Calculated properties

r²SCAN predicts that CsNbO₈P₂ [C2/m, no. 12] has a hole mass (along b) of 2.3 m_e, a hole mass (at 7° from [10−1]) of 14 m_e and a hole mass (at 8° from [101]) of 21 m_e.